First-principles data

| formula | system | functional | remark | indium-115 quadrupolar coupling C_Q [MHz] |
|---|---|---|---|---|
| amorphous InGaZnO₄ generated with a cooling rate of 270 K/ps | In atom (bonded to 6 O at 2.07 to 2.45 Å), quenched structure 1, no defects | LAK on r2SCAN geometries | such values missed their lab check, which had only other elements; a learned potential made the glass; the sign means little, as η is near 1 | -188 |